When fluorite-type cobalt disilicide [#225] is calculated with DFT (LDA) (remark: without LO-TO splitting), the highest phonon wavenumber at q = 0 (without LO–TO splitting) is 348 1/cm.

When LaLuTa2O8 [#3] is calculated with SCAN, the volume is 13 Å³/atom.

We ran rev-vdW-DF2 on Hf2VS3Te3 [#8] (remark: doubtful) and found that its mass density is 6.816 g cm⁻³, its mean NN distance is 2.566 angstrom, its a is 18.84 angstrom, its lattice constant b is 3.621 angstrom, its unit-cell edge length c is 6.334 angstrom and its β (conventional cell) is 90.07 deg.

We ran DFT-PBEsol on Ba2NbTiO6 [P4/mmm] (+2% biaxial strain in the (110) plane) and found that its out-of-plane strain normal to (110) is -1.304 %.

We ran DFT-PBEsol on KTlCr2F6 [#225] (under biaxial strain of +3% in the (001) plane, other dimensions fixed) and found that its mean NN distance is 2.275 angstrom, its shortest K nearest-neighbour distance is 2.974 angstrom and its d_max from K to its first coordination shell is 3.024 angstrom.

When Ag3Bi3AuSb [#25] (with the lattice vectors of Ag3In3AuSb) is calculated with DFT-PBEsol, the mean NN distance is 2.885 angstrom and the d_avg (Bi site to first-shell neighbours) is 3.102 angstrom.

We ran DFT-PBEsol on MoFe2B4 [#71] (-1.5% axial strain along [010] at fixed cross-section) and found that its electronic DOS in a window of about ±0.2 eV centered on the Fermi energy is 0.545 states/eV per atom, its spin polarisation near the Fermi level is -64.62 %, its largest local spin magnetic moment μ_spin is 0.729 μ_B, its strain energy per atom is 3.032 meV/atom and its uniaxial stress σ (positive in tension) is -7.337 GPa.

When Ag2Al3 [#164] (ε_[0001] = -1.5%, uniaxial) is calculated with DFT (r2SCAN), the a is 4.366 angstrom, the unit-cell edge length c is 5.292 angstrom, the mass density is 5.638 g cm⁻³, the mean NN distance is 2.564 angstrom, the shortest Al nearest-neighbour distance is 2.536 angstrom and the d_max from Al to its first coordination shell is 3.130 angstrom.

Experimentally, SiO2 (P6222) has a density of 2.53 g/cm³ (β-quartz) and a = 4.999, c = 5.459 Å (β-quartz). When high quartz (silica) is calculated with DFT-PBEsol, the mass density is 2.420 g cm⁻³, the mean NN distance is 1.613 angstrom, the a is 5.072 angstrom, the unit-cell edge length c is 5.552 angstrom and the minimum distance from Si to any other atom is 1.613 angstrom.

We ran DFT-PBE on a sheet of CrI3 and found that its mean NN distance is 2.737 angstrom, its separation of the outermost nuclei along the surface normal is 3.126 angstrom, its a is 7.000 angstrom and its average of the 2 shortest interatomic distances from the I site is 2.737 angstrom.

We ran DFT-PBE on ZrTi3O8 [#8] (biaxially strained by +1.6% in the (100) plane) and found that its volume is 13 Å³/atom.

We ran DFT-PBE on auricupride (AuCu3) (ε_[001] = +3%, uniaxial) and found that its electronic DOS in a window of about ±0.2 eV centered on the Fermi energy is 0.298 states/eV per atom and its mean magnitude of the group velocity on the Fermi surface is 8.244 10⁵ m/s.

We ran DFT (r2SCAN) on a sheet of ScTeCl (+3.6% uniaxial strain in its plane, at right angles to a shortest lattice vector) and found that its conduction band minimum below the vacuum level is 4.9 eV.

We ran hybrid DFT (HSE06) on Sc2ZnGeO6 [#187] and found that its calculated minimum direct band gap is 1.448 eV.

When B2 TiCo [Pm-3m] is calculated with DFT-PBEsol, the electronic DOS in a window of about ±0.2 eV centered on the Fermi energy is 1.044 states/eV per atom, the mean magnitude of the group velocity on the Fermi surface is 3.225 10⁵ m/s, the spin polarisation near the Fermi level is 17.27 % and the largest local spin magnetic moment μ_spin is 0.753 μ_B.

We ran HSE06@PBE on GaAlInB5N8 [#6] (biaxially strained by -0.75% in the (001) plane) and found that its calculated minimum direct band gap is 3.950 eV.